Calculations on IrMoO5 (iridium molybdenum oxide) (Amm2, #38) ((001) biaxial strain, ε∥ = -2.4%, ε⊥ = 0) with PET-OMat-S (machine-learned potential) yield an energy relative to the unstrained cell of 27.37 meV/atom and a mean in-plane stress, positive in tension of -14.64 GPa.
With DFT (PBE), we obtain for ordered PbZr0.5Ti0.5O3 (P4mm, #99) a volume of 14.2 Å³ per atom.
With DFT (PBEsol), we obtain for rock salt strontium telluride (Fm-3m, #225) a hole mass (harmonic mean over directions) of 0.326 m_e.
Calculations on ordered W0.5Mo0.5Te2 (P21/m, #11) (shear strain of +4.5% between the [010] and [001] directions) with DFT (PBE) yield a calculated band gap of 0.00 eV.
Calculations on Ti2WMoSi4 (Pm) (+1% biaxial strain in the (001) plane) with DFT (PBE) yield a volume of 14.8 Å³ per atom.
Calculations on LaY3O6 (lanthanum yttrium oxide) (R3, #146) ((0001)-plane biaxial strain: +2.4%) with DFT (PBEsol) yield an electron effective mass of 0.54 electron masses.
Calculations on zinc blende aluminum phosphide ((001)-plane biaxial strain: -1.6%) with DFT (PBE) yield an electron effective mass of 0.33 electron masses.
With DFT (PBEsol), we obtain for ordered TiGe0.25Si1.75 (C2, #5) (+1.2% uniaxial strain parallel to [001]) a density of states within about 0.4 eV of the Fermi level of 0.378 states/eV per atom.
Calculations on SmCo2Al3 intermetallic (P6/mmm, #191) ((0001)-plane biaxial strain: +1.5%) with SevenNet-l3i5 (machine-learned potential) yield an energy relative to the unstrained cell of 3.861 meV/atom and a mean in-plane stress, positive in tension of 2.473 GPa.
With DFT (PBEsol), we obtain for Li4CoZnIn2 intermetallic (R3m, #160) ((10-10)-plane biaxial strain: -0.8%) a volume of 15.0 Å³ per atom.
With PBE+D3(BJ), we obtain for CuO2 (copper peroxide) (Cmcm, #63) (P = 5 GPa) a density of states within about 0.2 eV of the Fermi level of 0.937 states/eV per atom.
Calculations on Sn5Ga3 intermetallic (R-3m, #166) with SevenNet-0 (machine-learned potential) (remark: doubtful: it relaxed to a cell whose proportions differ from the given one's by over 8%) yield a bulk modulus of 44 GPa.